DFT results

LDA on r²SCAN+rVV10 geometries predicts that an unsupported 6-cation-layer (011) slab cleaved from ferroelectric o-ZrO2 (Pca21) (polar c axis, bare surfaces) (remark: not checked against measurements; includes the effect of the field from its faces' net charge; it may have no barrier to the lower form; only metastable) has an excess energy per surface area (mean of both faces, relative to the crystal) of 1.914 J/m² and an energy relative to the bulk monoclinic (P21/c) phase of 793.5 meV per cation.
r²SCAN on HSE06 geometries gives the Zr_Hf-Lu_Hf associate in monoclinic hafnium oxide [P2_1/c] (charge 0, spin 1/2, about C1 symmetry, nucleus: Hf with 7 O at 2.04 to 2.21 Å, 2.21 Å from the atom with the most spin) a net spin on the atom (in its Voronoi cell) of -0.012 electrons.
hybrid DFT (HSE06) gives Al on Si's site next to N on O's site in α-quartz SiO2 [P3221] (in its lowest form at each charge) (remark: depends on the cell's size; not checked against measurements) a relaxation volume (charge +1, Fermi level at the valence band top) of -10.6 Å³ and a relaxation volume (charge +1, Fermi level at the conduction band bottom) of 6.2 Å³.
DFT (r2SCAN) predicts that the H_i-Mg_Al associate in alpha-alumina [R-3c] (total magnetic moment 0 μB for q = 0 and 1 μB for q = -1, metastable configuration at q = 0) (remark: one charge is never the lowest (negative U); one vibration describes it poorly; such values missed their lab check) has a Huang Rhys factor (charge 0, from the geometry of charge -1) of 26, an effective phonon energy (charge 0, along the 0/-1 configuration coordinate) of 152 meV and an effective phonon energy (charge -1, along the 0/-1 configuration coordinate) of 70 meV.
DFT (PBEsol) predicts that the band of the wag of H bonded to two B (mixed with the bend of BH bonded to B and Si; wag of BH2 bonded to B; the higher in wavenumber of 2 such; one mode per cell) at the reacting site after the step Si-H* + B2H6 → Si-B2H5* + H2 on Si(100)-(2×1):H with one H bonded to each Si of every dimer (cell area 1.2 nm²) (remark: the product may have lower forms) has a harmonic wavenumber of 900 cm-1.
HSE06 on r²SCAN geometries gives an O atom (bonded to 2 Ga and 1 Zn; to 2 Ga and 2 Zn without the defect; 2.83 Å from the defect) at an O vacancy (charge 0; the missing O was bonded to 2 Ga and 2 Zn; nearest metals Zn at 2.1 Å, Ga at 2.2 Å, Ga at 2.2 Å, Zn at 2.3 Å and Ga at 3.5 Å) in amorphous gallium zinc oxide with an atomic Ga:Zn ratio of 2:1 (remark: such values missed their lab check; a learned potential made the glass) a quadrupole coupling C_Q of ¹⁷O of 4.50 MHz.
optB88-vdW//rev-vdW-DF2 predicts that cyclo[CH2CH2CH2CH2CHCH] adsorbed on Ir(100) (remark: the same calculation in rev-vdW-DF2 missed its lab check on binding energies) has a harmonic free energy of adsorption at 10 Pa (200 °C) of -0.47 eV, a harmonic free energy of adsorption at 10 Pa (300 °C) of -0.20 eV and a harmonic free energy of adsorption at 10 Pa (400 °C) of 0.07 eV.
optB88-vdW//rev-vdW-DF2 gives the reaction CH3OH* + F* → CH3O* + HF* on Rh(111) precovered with 9.9 F per nm² (1.01 nm² cell) (remark: the same calculation in rev-vdW-DF2 missed its lab check on clean surfaces' barriers; it binds differently on the clean surface) an energy of the transition state less that on the clean surface, both relative to the gas of 0.42 eV.
RPBE predicts that Mo substituting for Ir at the Σ3 (112)[1-10] symmetric tilt grain boundary in IrAl with the CsCl structure (1 solute atom per 0.88 nm²) (remark: not checked against measurements) has a Rice-Wang change in the work of separation per solute atom (negative if embrittling) (solute left where the cleavage finds it) of 1.06 eV.
rev-vdW-DF2 predicts that solid Cr(C5Me5)(C6H10)(NO) (C6H10 has SMILES C=C(C)C(=C)C) (molecular solid crystallizing in P21/c, primitive cell containing 4 formula units) has a density of 1.313 g/cm³ and a lattice constant along the unique axis of 23.485 Å.
hybrid DFT (HSE06) predicts that Ag on Zn's site next to N on O's site in wurtzite ZnO [P63mc] (charge +3, spin 1/2, about Cs symmetry, nucleus: Zn with 3 O at 1.89 to 1.90 Å, 2.55 Å from the atom with the most spin) has a quadrupole coupling eQVzz/h of ⁶⁷Zn of 63.5 MHz, a field-gradient asymmetry η of 0.03, a net spin on the atom (in its Voronoi cell) of 0.004 electrons, a net s spin on the atom (in its PAW sphere) of -0.001 electrons and a net d spin on the atom (in its PAW sphere) of 0.002 electrons.
rev-vdW-DF2 predicts that the reaction Ru(C6H6)(chd)* + O* → Ru(cyclo[CCHCHCHCHCH])(chd)* + OH* on Ru(10-15) precovered with 5.9 O per nm² (1.69 nm² cell, chd: 1,3-cyclohexadiene) (remark: this method missed its lab check on clean surfaces' barriers; the layer rearranges into a higher form than its reference, and a lower one may exist; the search may have missed a lower arrangement of the layer; the clean surface's cell may differ in width) has an energy of the transition state less that on the clean surface, both relative to the gas of 1.66 eV.
hybrid DFT (HSE06) gives an O vacancy with added 2 F near the interface of amorphous La2O3 on amorphous SiO2 (0.5 Å into the amorphous La2O3 from interface 1) (remark: one site in one model; a nearby site is lower; a lower state of another sort isn't counted; a lower structure may be missing; not checked against measurements) a binding energy (positive if bound) relative to 2 free F atoms (Fermi level at the VBM of amorphous La2O3) of 8.23 eV.
r²SCAN+rVV10 on rescaled r²SCAN geometries predicts that Br at a vacancy trap site in W (tungsten) [Pm-3n] (energetically preferred site on the W sublattice) (remark: not checked against measurements) has a log10 of the vacancies per host atom needed to trap half of the Br (100 °C) of -109.5, a log10 of the vacancies per host atom needed to trap half of the Br (400 °C) of -61.0 and a log10 of the vacancies per host atom needed to trap half of the Br (800 °C) of -38.6.
r²SCAN on HSE06 geometries predicts that the S_N-Hf_Al associate in wurtzite aluminum nitride (charge +1, spin 1/2, about Cs symmetry, nucleus: Al with 4 N at 1.86 to 1.90 Å, 3.23 Å from the atom with the most spin, mean of 2 alike) has a quadrupole coupling eQVzz/h of ²⁷Al of -2.84 MHz and a net spin on the atom (in its Voronoi cell) of 0.006 electrons.
PBE0-D3(BJ) on r²SCAN+rVV10 geometries predicts that one NH3 molecule in silicon-rich a-SiN:H ([H] = 13 at.%, cell composition Si52N56H16) (most favorable site in one cell, center to nearest glass atom 1.93 Å before insertion, shortest contact after insertion 1.88 Å for N–H) (remark: not checked against measurements; the glass is a bond-switching model; for the intact gas, which may also react with the glass) has a solution energy (from the free gas, negative if bound) of -0.65 eV.